hydrogen-terminated Si(001)-2×1 surface, reaction GeH4(g) + H* → GeH3* + H2(g) (exchange with a surface group; the molecule's Ge atom gives one of its own H atoms to the leaving group, and takes the surface's) at a surface Si atom, A = 2.36 nm² per surface cell | rev-vdW-DF2//r²SCAN+rVV10 (remark: not checked against measurements) | binding energy before reaction (negative if bound): -0.19 eV | E(separated products) − E(separated reactants): -0.34 eV | reaction energy to the adsorbed product state, referenced to the separated reactants, before desorption: -0.38 eV | energy of desorption of the gaseous product: 0.04 eV